DFT results

At the HSE06-D3(BJ)//r2SCAN+rVV10 level, the reaction O-[C4H12NSi]* + Ru(EtCp)2 → O-Ru(EtCp)* + [C4H12NSi]EtCp (Ru(EtCp)2 = bis(ethylcyclopentadienyl)ruthenium) at a full inhibitor layer of bis(dimethylamino)dimethylsilane (bound by SiMe2(NMe2)2 + H* → SiC4H12N* + C2H7N; 1.7 per nm²) on amorphous HfO2 with 6.7 OH per nm² (1.19 nm² cell) (remark: not checked against measurements; from a constrained structure, not a true saddle; one patch of a glass that a learned potential made) shows a transition-state energy relative to the separated reactants of 4.66 eV and a transition-state energy relative to the adsorbed state of 5.56 eV.
According to r2SCAN+rVV10, an individual Co atom on the (111) surface of Al (remark: functionals disagree on its spin) has a shortest distance to an Al atom at the transition state of the lowest-barrier hop of 2.39 Å, a height h at the TS of the most favorable hop, above the top atom of the clean surface of 1.69 Å and an unsigned Hirshfeld spin moment of the adatom in the transition state for the easiest hop of 1.95 μ_B.
According to r2SCAN + transition-state theory, an interstitial H2 molecule in amorphous In-Zn oxide (In:Zn = 1:5) (mean over sites beside voids) (remark: a learned potential made the glass; not checked against measurements) has a lg of the lowest-barrier H2 → metal–H + hydroxyl rate in s⁻¹, 0 charge state, 100 °C of 6.1, a lg of the lowest-barrier H2 → metal–H + hydroxyl rate in s⁻¹, 0 charge state, 250 °C of 7.8 and a lg of the lowest-barrier H2 → metal–H + hydroxyl rate in s⁻¹, 0 charge state, 400 °C of 8.7.
At the LDA level, layered hexagonal (held flat) Al0.67Sc0.33N with Ge on 18.8% of the cation sites and compensating vacancies on 6.25% of the cation sites (stress-free, one quasi-random Al20Sc16Ge9N48 cell) (remark: not checked against measurements) shows a lattice parameter a of 3.421 Å and a c-axis lattice constant of 4.286 Å.